According to r2SCAN, LaLuO3 in P-6m2 has a formation energy from the elements of -3.54 eV atom⁻¹.